Task: estimate the rev-vdW-DF2 result for YLu$_2$Au$_3$ [No. 123].
Answer: DOS within ~0.2 eV of E$_F$ 0.511 states/eV per atom

Task: estimate the DFT (PBEsol) result for NiSn$_8$ [No. 189].
Answer: DOS within ~0.2 eV of E$_F$ 0.433 states/eV per atom, G$_{VRH}$ 11.71 GPa, modulus of elasticity (Hill average) 32.77 GPa, C11 67.38 GPa, C12 52.88 GPa and C13 40.22 GPa

Task: estimate the WC result for ZrIr2Co [P4/mmm] (-1.2% biaxial strain in the (100) plane) (remark: doubtful: the average over energy may be far from the value at the Fermi level itself, and can even change the other way).
Answer: DOS within ~0.2 eV of E$_F$ 0.927 states/eV per atom

Task: estimate the vdW-DF result for Ti$_2$WAl$_2$ [No. 12] (at 15 GPa).
Answer: DOS within ~0.2 eV of E$_F$ 0.656 states/eV per atom

Task: estimate the HSE06 hybrid DFT result for Ba2Ni2Sn [C2/c].
Answer: DOS within ~0.2 eV of E$_F$ 0.599 states/eV per atom

Task: estimate the SOGGA result for NiF$_3$ (nickel(III) fluoride) [No. 221].
Answer: DOS within ~0.2 eV of E$_F$ 1.144 states/eV per atom, mean Fermi velocity ⟨v$_F$⟩ 1.998 10⁵ m/s, G$_{VRH}$ 55.33 GPa, modulus of elasticity (Hill average) 142.1 GPa, C11 269.2 GPa and C12 30.18 GPa

Task: estimate the DFT (PBEsol) result for Co$_3$N (tricobalt nitride) [No. 182].
Answer: DOS within ~0.2 eV of E$_F$ 1.204 states/eV per atom, degree of spin polarisation around E$_F$ -42.99 % and maximum spin magnetic moment on a single atom 0.841 μB

Q: What does HSE06 hybrid DFT give for alpha-molybdenum diboride (-0.5% uniaxial strain along [1-100])?
A: The DOS within ~0.2 eV of E$_F$ is 0.395 states/eV per atom, the mean Fermi velocity ⟨v$_F$⟩ is 7.852 10⁵ m/s, the energy relative to the unstrained structure is 0.360 meV per atom and the uniaxial tensile stress (negative in compression) is -2.699 GPa.

Q: What does optB86b-vdW give for Ag$_2$CuAsTe$_4$ [No. 82] (on the lattice of Ag2CuPTe4)?
A: The DOS within ~0.2 eV of E$_F$ is 0.261 states/eV per atom.

Task: estimate the MVS result for Co$_2$AuSn [No. 123] (+2% biaxial strain in the (100) plane, other dimensions held).
Answer: DOS within ~0.2 eV of E$_F$ 1.272 states/eV per atom, mean Fermi velocity ⟨v$_F$⟩ 2.409 10⁵ m/s, degree of spin polarisation around E$_F$ -73.38 % and maximum spin magnetic moment on a single atom 1.571 μB

Q: What does r2SCAN meta-GGA give for CrAu$_5$As [No. 123] (remark: not the ground state)?
A: The DOS within ~0.2 eV of E$_F$ is 0.434 states/eV per atom, the degree of spin polarisation around E$_F$ is 12.41 % and the maximum spin magnetic moment on a single atom is 3.598 μB.

Q: What does vdW-DF3-opt1 give for ZrS (zirconium monosulfide) [No. 129] (+2% uniaxial strain along [100])?
A: The DOS within ~0.2 eV of E$_F$ is 0.672 states/eV per atom, the mean Fermi velocity ⟨v$_F$⟩ is 4.869 10⁵ m/s, the energy relative to the unstrained structure is 1.732 meV per atom and the uniaxial tensile stress (negative in compression) is 1.742 GPa.

Q: What does optPBE-vdW give for V$_5$Pd [No. 12] (-2.25% biaxial strain in the (001) plane)?
A: The DOS within ~0.2 eV of E$_F$ is 0.919 states/eV per atom.

Task: estimate the EV93 result for Ru$_3$Ni$_2$Cu [No. 99] (-2.25% biaxial strain in the (001) plane, other dimensions held).
Answer: DOS within ~0.2 eV of E$_F$ 1.206 states/eV per atom

Q: What does DFT (PBEsol) give for CoNiSi$_2$ [No. 26] (-1% biaxial strain in the (001) plane)?
A: The DOS within ~0.2 eV of E$_F$ is 0.342 states/eV per atom, the energy relative to the unstrained structure is 2.247 meV per atom and the average in-plane stress (tensile positive) is -2.943 GPa.

Task: estimate the HSEsol+SOC result for Nb4Ta3Mo2 [P-3m1] (at 6 GPa) (remark: doubtful).
Answer: DOS within ~0.2 eV of E$_F$ 0.798 states/eV per atom